First-principles data

Q: What does rev-vdW-DF2 give for an ordered monolayer of the thiol C7H8S (R-SH → RS* + ½ H2, R = benzyl) on unmodified copper (111) (3.64 molecules per nm², 1 per cell) (remark: this kind of calculation missed its lab check; without the metal adatoms that real thiolates bind; such changes were mostly too negative)?
A: The change in work function on coating is -1.10 eV.